{"compound": "4H-SiC", "system": "As substitutional on C, 4H polytype, hexagonal (h) C site, charge +1, no free-carrier scattering, 1e20 defects/cm³", "method": "r²SCAN + T-matrix and Boltzmann transport", "remark": "this method missed its lab check on dopants that give free carriers; the defect's scattering is probably a little low", "avg. phonon-defect relaxation rate 1/τ_def (f = 2 THz) [ns⁻¹]": 0.50, "avg. phonon-defect relaxation rate 1/τ_def (f = 3 THz) [ns⁻¹]": 3.6, "avg. phonon-defect relaxation rate 1/τ_def (f = 4 THz) [ns⁻¹]": 23, "avg. phonon-defect relaxation rate 1/τ_def (f = 6 THz) [ns⁻¹]": 330, "avg. phonon-defect relaxation rate 1/τ_def (f = 8 THz) [ns⁻¹]": 95, "avg. phonon-defect relaxation rate 1/τ_def (f = 12 THz) [ns⁻¹]": 84}